According to PBE+D3(BJ), hexagonal zinc tin nitride (space group P-6m2) has a V/N of 14.9 Å³/atom.
At the DFT (PBE) level, WMoN2 (space group Pmma) (+2.4% biaxial strain in the (010) plane) shows a calculated Eg of 0.00 eV.
According to PET-OMat-S (machine-learned potential), trigonal TiMo3Fe8 (space group P3m1) (uniaxially strained by -0.5% along [0001]) has a strain-induced change in total energy of 0.208 meV atom⁻¹ and a uniaxial stress σ (positive in tension) of -1.090 GPa.
According to MACE-MPA-0 (machine-learned potential), monoclinic In2GaAlN4 (space group Pm) ((010) biaxial strain, ε∥ = +3%, ε⊥ = 0) has a strain-induced change in total energy of 23.34 meV atom⁻¹ and a mean in-plane stress (negative in compression) of 8.857 GPa.
At the rVV10 level, PNiSe3 (space group C2/m) (at 4.5 GPa) shows a V/N of 19.6 Å³/atom.
At the PBEsol+D3(BJ) level, monoclinic Cd3ZnSe4 (space group Pm) shows an electron band mass of 0.06 m_e.
According to r2SCAN meta-GGA, Hf2ZrNiSi4 (space group Pm) has a unit cell dimension a of 5.107 Å, a unit-cell parameter b of 3.753 Å, a c lattice constant of 6.891 Å, a ρ_calc of 7.906 g/cc, an average nearest-neighbour interatomic distance of 2.475 Å and a lattice parameter β (conventional cell) of 100.0 °.
According to DFT (PBE), hexagonal IrZn (space group P63/mmc) (using the IrSn cell parameters) (remark: doubtful) has a N(E) within ~0.2 eV of EF of 1.445 states/eV per atom and an avg. Fermi velocity vF of 2.968 10⁵ m/s.